Calculated properties

compound  space group  functional  DMC correction to E_coh [eV per atom]
Sr6P3N  R-3  diffusion Monte Carlo on cohesion (with LDA's fixed nodes, against r²SCAN)  -0.12